DFT results

amorphous ternary oxide containing gallium and zinc in a mole ratio of 1 to 2, Zn atom (neighbours O at 1.97, 2.07 and 2.08 Å; nearest metal Ga at 2.85 Å; 3.69 Å from the defect) with the most spin in its sphere at an O vacancy holding one H (charge 0; as H on metal; the missing O was bonded to 1 Ga and 3 Zn; nearest metals Ga at 1.7 Å, Zn at 2.0 Å, Zn at 2.8 Å, Zn at 3.1 Å and Ga at 3.5 Å) by r²SCAN (remark: a learned potential made the glass; the structure isn't a minimum in HSE06; it may ionize in a larger cell; this form is never the stable one in HSE06) → s-channel spin population in the atom's projector augmented-wave sphere 0.148 electrons, p-electron spin moment of the atom within its PAW sphere 0.060 electrons, d contribution to the atomic spin moment inside the PAW sphere -0.012 electrons
amorphous In-Ga-Zn-O (In:Ga:Zn = 2:3:1), In atom (neighbours O at 2.02, 2.09, 2.10, 2.11 and 2.48 Å; nearest metal Ga at 3.13 Å; 5.6 Å from the defect) at an O vacancy holding one H (charge 0; as H on metal; the missing O was bonded to 1 In, 2 Ga and 1 Zn; nearest metals Ga at 1.9 Å, Zn at 2.1 Å, Ga at 2.5 Å, In at 2.7 Å and Ga at 3.3 Å) by HSE06 on r2SCAN geometries (remark: a learned potential made the glass; it may ionize in a larger cell; this form is never the stable one in HSE06) → s-channel spin population in the atom's projector augmented-wave sphere 0.006 electrons, p-electron spin moment of the atom within its PAW sphere 0.003 electrons, d contribution to the atomic spin moment inside the PAW sphere 0.001 electrons
InGaZnO4 (amorphous, low density, 5.24 g/cm³), O atom (neighbours Zn at 1.90 Å (which has 4 O), In at 2.03 Å (5 O), In at 2.12 Å (3 O); 3.9 Å from the defect) at an O vacancy holding one H (charge 0; as H on metal; the missing O was bonded to 2 Ga and 1 Zn; nearest metals Ga at 1.8 Å, Ga at 1.8 Å, In at 3.0 Å, Zn at 3.1 Å and Zn at 4.0 Å) by LAK on r2SCAN geometries (remark: a learned potential made the glass; this form is never the stable one in HSE06) → s-channel spin population in the atom's projector augmented-wave sphere 0.006 electrons, p-electron spin moment of the atom within its PAW sphere 0.056 electrons
amorphous In-Ga-Zn-O (In:Ga:Zn = 2:1:2), Ga atom (neighbours O at 1.83, 1.87 and 1.88 Å; H at 1.61 Å; nearest metal In at 3.01 Å; 1.61 Å from the defect) at an O vacancy holding one H (charge 0; as H on metal; the missing O was bonded to 2 Ga and 1 Zn; nearest metals Ga at 1.7 Å, Zn at 1.9 Å, Ga at 2.3 Å, Zn at 3.0 Å and In at 3.4 Å) by LAK on r2SCAN geometries (remark: a learned potential made the glass; it may ionize in a larger cell; this form is never the stable one in HSE06) → s-channel spin population in the atom's projector augmented-wave sphere -0.002 electrons, p-electron spin moment of the atom within its PAW sphere 0.003 electrons, d contribution to the atomic spin moment inside the PAW sphere 0.007 electrons